First-principles data

gaseous Ti(MeCp)H3, name: trihydrido(methylcyclopentadienyl)titanium | ωB97M-V//ωB97X-D3(BJ) | C 2p share of the orbital emptied by vertical ionization 76 % | Ti 3d share of the orbital emptied by vertical ionization 17 % | H 1s share of the orbital emptied by vertical ionization 5 % | root-mean-square radius of the orbital emptied by vertical ionization 1.8 Å